Simulation summary

crystal & symmetry & system & experiment & method & remark & result \\
\hline
BaCu2S2 & I4/mmm & - & - & LDA & doubtful & hole mass (harmonic mean over directions) 0.325 m_e \\
In2AlN3 & Imm2 & on the lattice of Ga2AlN3 & - & r²SCAN+D4 & - & hole mass (harmonic mean over directions) 0.474 m_e \\
TiSiC$_{2}$ & P$\bar{4}$m2, tetragonal & +1% biaxial strain in the (110) plane & - & PBE & - & hole mass (harmonic mean over directions) 1.161 m_e \\
zinc-blende CdSe & F-43m & - & CdSe (P63mc): hole mass 0.6 m_e (density-of-states) & PBEsol & - & hole mass (harmonic mean over directions) 0.130 m_e \\
InGaAlP$_{3}$ & P3m1, trigonal & +1.6% uniaxial strain along [0001] & - & PBE & - & hole mass (harmonic mean over directions) 0.242 m_e \\
rutile HfO2 & P42/mnm & - & - & PBE & - & hole mass (harmonic mean over directions) 2.063 m_e \\
rhombohedral germanium telluride & - & +2% biaxial strain in the (0001) plane & GeTe (R3m): hole mass 0.3 m_e (2e+20 carriers per cm³, density-of-states) & revPBE & - & hole mass (harmonic mean over directions) 0.256 m_e \\
MgCaO$_{2}$ & R$\bar{3}$m, rhombohedral & - & - & LDA & - & hole mass (harmonic mean over directions) 0.890 m_e \\
hexagonal lanthanum oxysulfide & - & +1.6% biaxial strain in the (0001) plane & - & PBEsol & - & hole mass (harmonic mean over directions) 1.777 m_e; energy relative to the unstrained cell 5.544 meV/atom; mean in-plane stress, positive in tension 2.836 GPa \\
ScInAl$_{2}$N$_{4}$ & R3m, rhombohedral & - & - & PBEsol & - & hole mass (harmonic mean over directions) 0.697 m_e \\
ScAlN2 & R3m & -1.6% uniaxial strain along [1-100] & - & LAK & doubtful & hole mass (harmonic mean over directions) 2.243 m_e \\
AlBN$_{2}$ & P$\bar{4}$m2, tetragonal & +2% biaxial strain in the (110) plane, other dimensions held & - & PBEsol & - & hole mass (harmonic mean over directions) 0.676 m_e; energy relative to the unstrained cell 12.07 meV/atom; mean in-plane stress, positive in tension 11.65 GPa \\